DFT results

compound  case  functional  remark  ²⁷Al Fermi contact coupling A$_{iso}$ [MHz]  axial part b of the aluminum-27 hyperfine interaction (A∥ = A$_{iso}$ + 2b) [MHz]
aluminium nitride (AlN)  Ni dopant on an Al site (NiAl), charge 0, spin 3/2, about C3v symmetry, nucleus: Al with 4 N at 1.88 to 1.90 Å, 3.08 Å from the atom with the most spin, mean of 3 alike  hybrid DFT (HSE06)  the isotropic part lacks core polarization  -0.26  0.61
corundum (aluminum(III) oxide)  pair made of a C dopant on an O site and a C dopant on an O site (CO–CO), charge -1, spin 1/2, about C1 symmetry, nucleus: Al with 5 O at 1.81 to 2.12 Å and 1 C at 1.99 Å, 1.99 Å from the atom with the most spin  r2SCAN on HSE06 geometries  the isotropic part lacks core polarization  13.9  3.09